First-principles data

PBEsol+U+V (U and V by linear response) run on MnS₂O₇ (space group C2, #5) finished: maximum local magnetic moment (PBEsol+U+V) = 4.29 μB
PBEsol+U+V (U and V by linear response) run on Ni3MnFe2O8 (space group R-3m), element: Ni finished: maximum local magnetic moment (PBEsol+U+V) = 3.62 μB
PBEsol+U+V (U and V by linear response) run on tetragonal BiFeO₃, element: Fe finished: maximum local magnetic moment (PBEsol+U+V) = 3.65 μB
PBEsol+U+V (U and V by linear response) run on Fe₂OBr₄ (space group P-1, #2), element: Fe finished: maximum local magnetic moment (PBEsol+U+V) = 3.42 μB
PBEsol+U+V (U and V by linear response) run on NiCN₂ (space group P6₃/mmc, #194), element: Ni finished: maximum local magnetic moment (PBEsol+U+V) = 1.63 μB
PBEsol+U+V (U and V by linear response) run on Fe₂GeO₅ (space group P1, #1), element: Fe finished: maximum local magnetic moment (PBEsol+U+V) = 3.89 μB
PBEsol+U+V (U and V by linear response) run on vanadium oxide (V₃O₅) (space group Cc, #9), element: V finished: maximum local magnetic moment (PBEsol+U+V) = 1.52 μB
PBEsol+U+V (U and V by linear response) run on potassium lanthanum technetium oxide (KLaTc₂O₆) (space group Pmma, #51), element: Tc finished: maximum local magnetic moment (PBEsol+U+V) = 1.51 μB